Calculated properties

Mn–Nb pair (neutral atoms, isolated), lowest-energy state found, zero impact parameter, as a function of c.m. collision energy by scalar-relativistic MP2 (remark: not checked against measurements) => turning-point distance for a collision energy of 100 eV 0.981 Å, turning-point distance for a collision energy of 300 eV 0.792 Å, turning-point distance for a collision energy of 1000 eV 0.590 Å, turning-point distance for a collision energy of 3000 eV 0.409 Å
the gas-phase dissociative electron attachment e⁻ + Mo(NtBu)(OH)2 → Mo(OH)2 + NtBu⁻ by ωB97M-V//ωB97X-D3(BJ) (remark: not checked against measurements; a ground state's spin is unsure) => 0 K thermochemical limit for the reaction 4.46 eV
TaN (tantalum mononitride) (space group P-6m2), vacancy-mediated Ru diffusion, on the Ta sublattice, in a pair with one Ta vacancy by PBEsol on r2SCAN geometries (remark: the same calculation in r2SCAN missed its lab check) => activation energy of diffusion at a fixed vacancy concentration 2.60 eV
ZrPd2 (space group I4/mmm), at the r2SCAN equilibrium geometry by r2SCAN + spin-orbit coupling (remark: the lattice has imaginary phonons at 295 K in one or more functionals) => Sharvin conductance per unit area through the (001) plane 0.439 ×10¹⁵ S/m², Sharvin conductance per unit area through the (100) plane 0.673 ×10¹⁵ S/m², Sharvin conductance per unit area through the (110) plane 0.671 ×10¹⁵ S/m², Sharvin conductance per unit area through the (101) plane 0.640 ×10¹⁵ S/m², Sharvin conductance per unit area through the (111) plane 0.656 ×10¹⁵ S/m²
Cl substitutional at the S site of freestanding single-layer 2H-WS2 by HSE06 (remark: not checked against measurements) => neutral-defect formation energy versus Cl2(g) and α-S 1.82 eV
bare α-Al2O3 (0001) substrate, surface Al atom (bonded to 3 O, and to O of the adsorbate; 0.4 Å above the adsorbate-free surface's top heavy atom) beside adsorbed atomic O, adsorption density 0.73 nm⁻² by r2SCAN ΔSCF on r2SCAN+rVV10 geometries (remark: its calibration, in a metal, may not carry over) => Al 2p3/2 core-level binding energy (CLBE, from the surface's pre-adsorption vacuum level, aligned to one measured peak) 78.95 eV
hydroxylated monoclinic HfO2(-111), with 2.3 terminal OH and 2.3 bridging OH per nm², etch step HF(g) → F (on 1 Hf) + H (on 1 O) (HF splitting its H-F bond, starting over Hf and O), 1.31 nm² cell by rev-vdW-DF2//r2SCAN+rVV10 (remark: not checked against measurements) => reaction energy from the separated reactants to the product -1.57 eV
otherwise H-covered Si(001)-2×1, reaction AsH2* + H* → AsH* + H2(g) (elimination from an adsorbed fragment; the group's H leaves with the other site's H, and its As atom bonds to that site) at the two atoms of one dimer (Si-AsH2 and Si-H), 2.36 nm² cell by transition-state theory on HSE06-D3(BJ)//r2SCAN+rVV10 with a ωB97M-V cluster correction (remark: not checked against measurements; a structure isn't fully relaxed) => base-10 logarithm of the barrier-crossing rate constant in s⁻¹ at 400 °C -4.1, base-10 logarithm of the barrier-crossing rate constant in s⁻¹ at 600 °C 0.3, base-10 logarithm of the barrier-crossing rate constant in s⁻¹ at 800 °C 3.0, base-10 logarithm of the barrier-crossing rate constant in s⁻¹ at 1000 °C 4.9
BH2Cl(ads) on Ru(0001) by RPBE//rev-vdW-DF2 (remark: the same calculation in rev-vdW-DF2 missed its lab check on binding energies) => free energy of adsorption with harmonic vibrational contributions at 200 °C and 10 Pa -0.53 eV, free energy of adsorption with harmonic vibrational contributions at 300 °C and 10 Pa -0.26 eV, free energy of adsorption with harmonic vibrational contributions at 400 °C and 10 Pa 0.00 eV
Mo3Si(110)-Si surface carrying an atomic C adlayer, slab area 1.35 × 10⁻¹⁴ cm² per cell by rev-vdW-DF2 => Φ at 0.7 adsorbates per nm² 4.76 eV, layer-averaged Bader charge of the adsorbates at a surface density of 0.7 nm⁻² -1.44 e
amorphous InGaZnO_x (In/Ga/Zn molar ratio 2/1/1), O atom (bonded to 1 In, 1 Ga and 2 Zn; 3.37 Å from the defect) at interstitial H (charge -1; as a hydroxyl; nearest metals Ga at 2.3 Å, Zn at 2.5 Å, In at 2.7 Å, In at 2.8 Å and Zn at 2.8 Å) by HSE06 on r2SCAN geometries (remark: such values missed their lab check; a learned potential made the glass; it may ionize in a larger cell; metals trap two of the electrons, and in HSE06 such forms are almost never as stable as charge +1; includes a lasting rearrangement of the glass; the sign means little, as η is near 1) => oxygen-17 quadrupolar coupling C_Q 1.01 MHz
isolated slab with 6 metal-atom layers built from bulk non-polar Pbcn ZrO2 in the (100) orientation, planes indexed in a 5.0 Å × 5.6 Å × 5.2 Å cell, no surface passivation, after in-plane cell relaxation, using pre-relaxation areas by r2SCAN+rVV10 (remark: not checked against measurements) => energy of the parent bulk crystal relative to the bulk monoclinic (P21/c) phase 142.5 meV per cation
amorphous InGaZnO_x (In/Ga/Zn molar ratio 3/1/2), In atom (bonded to 5 O; to 6 O without the defect; 2.45 Å from the defect) at an O vacancy (charge +2; the missing O was bonded to 3 In and 1 Ga; nearest metals Ga at 2.2 Å, In at 2.3 Å, In at 2.4 Å, In at 2.5 Å and Zn at 3.2 Å) by r²SCAN (remark: such values missed their lab check, which had only other elements; a learned potential made the glass) => QCC C_Q for In-115 162 MHz, EFG asymmetry parameter η 0.62
a-InGaZnO4, O atom (bonded to 2 In, 1 Ga and 1 Zn; to 1 In, 1 Ga and 1 Zn without the defect; 3.87 Å from the defect) at an O vacancy holding one H (charge -1; as H on metal; the missing O was bonded to 2 In and 2 Zn; nearest metals Zn at 1.6 Å, Zn at 2.2 Å, In at 2.3 Å, In at 2.6 Å and Zn at 3.1 Å) by LAK on r2SCAN geometries (remark: such values missed their lab check; a learned potential made the glass; it may ionize in a larger cell; metals trap two of the electrons, and in HSE06 such forms are almost never as stable as charge +1; includes a lasting rearrangement of the glass) => oxygen-17 quadrupolar coupling C_Q 3.37 MHz
amorphous In-Zn oxide (In:Zn = 1:3), H atom (neighbours Zn at 1.64 Å (which has 3 O), Zn at 1.70 Å (3 O); nearest O at 2.74 and 2.75 Å; H at 2.15 Å) at an O vacancy holding two H (charge 0; as two H on metals; the missing O was bonded to 1 In and 3 Zn; nearest metals Zn at 1.9 Å, Zn at 2.1 Å, Zn at 2.2 Å, In at 2.3 Å and Zn at 3.0 Å) by HSE06 on r2SCAN geometries (remark: such values missed their lab check, which had only other elements; a learned potential made the glass) => NQCC C_Q for ²H 0.078 MHz, EFG asymmetry parameter η 0.21
clean molybdenum (110) surface, reaction MoCl5 → MoCl4* + Cl* at a full inhibitor layer of methanethiol (bound by MeSH → CH3S* + ½ H2; 7.8 per nm²), less one molecule per cell,, 1.54 nm² of surface per supercell by rev-vdW-DF2//r2SCAN+rVV10 (remark: not checked against measurements; from a constrained structure, not a true saddle; the inhibitors move aside, over an unknown barrier) => apparent activation energy relative to the separated reactants -1.11 eV